DFT results

SOGGA predicts that a (1 0 0) slab of RuSb2Y (P4/nmm, no. 129) (13.0 Å slab) (remark: doubtful: it includes the strain energy of another functional's geometry) has a surface energy of 1.33 J/m².
HSE06 hybrid DFT predicts that a (0 1 0) slab of CoPt5 (Cmmm, no. 65) (11.6 Å slab) (remark: doubtful: it includes the strain energy of another functional's geometry) has a surface energy of 1.94 J/m².
r2SCAN meta-GGA predicts that the (010) surface of BaAu2GeTe4 (I222) (7.9 Å film) has a surface energy of 0.16 J/m².
r2SCAN meta-GGA predicts that a (1 1 0) slab of Al2CuNi (P4/mmm, no. 123) (8.2 Å slab) has a surface energy of 1.47 J/m².
DFT (PBEsol) predicts that a (10-10) slab of GeHf3Si2Ti3 (P-62m, no. 189) (18.1 Å slab) has a surface energy of 2.64 J/m².
r2SCAN meta-GGA predicts that a (1 0 0) slab of NbPd2 (I4/mmm, no. 139) (8.4 Å slab) has a surface energy of 2.46 J/m².
MEAM (force field) gives a (11-20) slab of Co2Fe3Ni2 (R3m, no. 160) (6.2 Å slab) a surface energy of 2.18 J/m².
r2SCAN meta-GGA predicts that a (10-10) slab of Cu2Pt3 (P-3m1, no. 164) (7.0 Å slab) has a surface energy of 2.15 J/m².
DFT (PBEsol) predicts that a (0 0 1) slab of Lu2O5Zr (Cmcm, no. 63) (5.4 Å slab) has a surface energy of 1.49 J/m².
BEEF-vdW gives a (1 0 0) slab of GeIn4S3 (I4/mmm, no. 139) (8.4 Å slab) (remark: doubtful: it includes the strain energy of another functional's geometry) a surface energy of 0.32 J/m².
MACE-MPA-0 (machine-learned potential) gives a (1 0 0) slab of CuOSSc (P4/nmm, no. 129) (7.2 Å slab) (remark: doubtful: the cells may differ in a second way, such as a distortion that only some of them made, so their differences needn't come from the stated change) a surface energy of 0.74 J/m².
HSE06 hybrid DFT predicts that the (11-20) surface of SrNiSi2 (R3m) (5.8 Å film) (remark: doubtful: it includes the strain energy of another functional's geometry) has a surface energy of 0.93 J/m².
SOGGA gives a (1 1 0) slab of C2N3Zr5 (I4/mmm, no. 139) (4.6 Å slab) (remark: doubtful: it includes the strain energy of another functional's geometry) a surface energy of 1.86 J/m².
r²SCAN+D4 gives a (0 1 0) slab of Ca5MgS6 (C2/m, no. 12) (17.7 Å slab) a surface energy of 1.07 J/m².
HSE06 hybrid DFT gives the (100) surface of Co2Cu5 (C2/m) (4.1 Å film) (remark: doubtful: it includes the strain energy of another functional's geometry) a surface energy of 1.52 J/m².
DFT (PBEsol) predicts that the (110) surface of LaRhAl2 (Cmcm) (11.8 Å film) has a surface energy of 1.51 J/m².
HSE06 hybrid DFT gives a (1 1 0) slab of CuFe2Zr3 (P4/mmm, no. 123) (8.8 Å slab) (remark: doubtful: it includes the strain energy of another functional's geometry) a surface energy of 2.08 J/m².
DFT (PBEsol) gives a (11-20) slab of BaGePtSr (R3m, no. 160) (6.6 Å slab) a surface energy of 0.66 J/m².
HSEsol predicts that the (100) surface of WZnAl2 (I-4m2) (7.4 Å film) (remark: doubtful: it includes the strain energy of another functional's geometry) has a surface energy of 2.58 J/m².
DFT (PBEsol) predicts that a (1 0 0) slab of As2K2Pt (Cmcm, no. 63) (12.6 Å slab) has a surface energy of 0.31 J/m².
r2SCAN meta-GGA predicts that the (110) surface of Nb3Au (P4/mmm) (9.5 Å film) has a surface energy of 2.00 J/m².
HSEsol predicts that the (10-10) surface of Y3CBi (P63/mmc) (5.8 Å film) (remark: doubtful: it includes the strain energy of another functional's geometry) has a surface energy of 0.60 J/m².
DFT (PBEsol) predicts that the (11-20) surface of AgAuCuSn (P3m1) (6.3 Å film) has a surface energy of 0.83 J/m².
DFT-LDA predicts that a (11-20) slab of AsAuCa (P63mc, no. 186) (11.0 Å slab) (remark: doubtful: it includes the strain energy of another functional's geometry) has a surface energy of 0.93 J/m².
DFT (PBEsol) predicts that a (1 1 0) slab of Al2AuSc3 (P4/mmm, no. 123) (7.2 Å slab) has a surface energy of 1.43 J/m².
MACE-MPA-0 (machine-learned potential) predicts that the (11-20) surface of RbY2TlS4 (P-6m2) (4.0 Å film) has a surface energy of 0.42 J/m².
WC gives a (1 1 0) slab of rock-salt gallium nitride (4.5 Å slab) (remark: doubtful: it includes the strain energy of another functional's geometry) a surface energy of 2.21 J/m².
r²SCAN+rVV10 predicts that a (11-20) slab of MnNiSn (P63/mmc, no. 194) (4.3 Å slab) has a surface energy of 1.33 J/m².
PET-OMAD-S (machine-learned potential) predicts that a (1 1 0) slab of ordered InAs0.5Sb0.5 (I-42d, no. 122) (6.7 Å slab) has a surface energy of 0.48 J/m².
WC gives a (0 1 0) slab of La3Sn2Zn2 (Immm, no. 71) (9.0 Å slab) (remark: doubtful: it includes the strain energy of another functional's geometry) a surface energy of 1.25 J/m².
DFT-LDA predicts that the (001) surface of Rb2TcBr2I4 (C2/m) (18.9 Å film) (remark: doubtful: it includes the strain energy of another functional's geometry) has a surface energy of 0.11 J/m².
MACE-MPA-0 (machine-learned potential) gives the (010) surface of NbNiGe (Pnma) (7.5 Å film) a surface energy of 2.21 J/m².